{"formula": "monoclinic HfZr2TiN4", "sg": "P2/m", "case": "Mo_Zr (site 2 of 2), substituted fraction x = 1/8", "xc": "r²SCAN", "ΔE_sub [eV]": 2.93}
{"formula": "monoclinic Pt3PdSi4", "sg": "Pm", "case": "Ag_Pd, substituted fraction x = 1/4", "xc": "MACE-MPA-0 (machine-learned potential)", "ΔE_sub [eV]": 2.12}
{"formula": "orthorhombic Au3CuNi2Sn2", "sg": "Amm2", "case": "Zn_Cu, substituted fraction x = 1/4", "xc": "PBEsol", "ΔE_sub [eV]": -0.36}
{"formula": "anti-CdI2-type ditantalum carbide", "case": "N_C, substituted fraction x = 1/9", "xc": "MACE-MPA-0 (machine-learned potential)", "ΔE_sub [eV]": -0.46}
{"formula": "trigonal HgTiN2", "sg": "P3m1", "case": "O_N (4-fold site), substituted fraction x = 1/18", "xc": "PBE", "ΔE_sub [eV]": -2.25}
{"formula": "Ga3AsSb2", "sg": "Pm", "case": "Sn substituting for Ga (site 3 of 6), 1 in 12", "xc": "r²SCAN", "remark": "doubtful: it includes the strain energy of another functional's geometry", "ΔE_sub [eV]": 1.06}
{"formula": "tetragonal CsAgO", "sg": "I4/mmm", "case": "Cl_O, substituted fraction x = 1/12", "xc": "r2SCAN+D4", "remark": "doubtful: it includes the strain energy of another functional's geometry", "ΔE_sub [eV]": 1.42}
{"formula": "monoclinic SnGeSb2Te5", "sg": "Cm", "case": "Cl_Te (site 2 of 5), substituted fraction x = 1/20", "xc": "PBE", "ΔE_sub [eV]": -1.02}